When GaAlSeS (P3m1, trigonal) is calculated with HSE06+D3, the volume per atom is 23.6 Å^3/atom. We ran r²SCAN on the (11-20) face of HfTi2C2 (R-3m, rhombohedral) (6.3 Å film) and found that its work function is 3.25 eV. We ran HSE06 on the (001) face of Pb2PdCl6 (P21/c, monoclinic) (8.1 Å film) and found that its electron affinity is 4.35 eV. We ran HSE12s on the (100) face of VSiSb (P4/nmm, tetragonal) (3.5 Å film) and found that its VBM depth below vacuum is 4.40 eV. We ran r²SCAN on a (10-11) film of IrPd2Sn4 (about 11 Å thick (on the ordered crystal's own axes), with Ge for the outermost Sn) and found that its near-Fermi-level density of states (DOS, window half-width ≈ 0.2 eV) is 0.394 states/eV per atom. We ran HSE12 on a (010) film of Ti4In (about 8 Å thick ({001} on the underlying tetragonal axes), with Tl for the outermost In) and found that its magnetization M is 0.58 μB/atom. We ran PBEsol on the (001) face of CaSnF6 (Fm-3m, cubic) (8.4 Å film) and found that its VBM depth below vacuum is 9.53 eV. We ran LDA on the (100) face of MgY2Cu2 (P4/mbm, tetragonal) (11.4 Å film) and found that its calculated band gap Eg is 0.00 eV. We ran r2SCAN+D3(BJ) on a 2D form of AsSe2 (C2/m, monoclinic) (2 layers) and found that its cleavage energy Ecl is 0.39 J m-2. We ran PBEsol on the neutral Vac_{La} defect in LaHfP2 (R-3m, rhombohedral) (28-atom cell) and found that its near-Fermi-level density of states (DOS, window half-width ≈ 0.4 eV) is 0.303 states/eV per atom. We ran PBEsol on Al substituting for Ge in Ni7GeSb2P2 (I4/mmm) (1 in 4) (remark: doubtful: it relaxed to a cell whose proportions differ from the given one's by over 8%) and found that its near-Fermi-level density of states (DOS, window half-width ≈ 0.4 eV) is 0.408 states/eV per atom. We ran BEEF-vdW on the (10-10) face of FrSnAs (P63mc, hexagonal) (3.7 Å film) (remark: doubtful: it includes the strain energy of another functional's geometry) and found that its surface formation energy is 0.32 J m-2.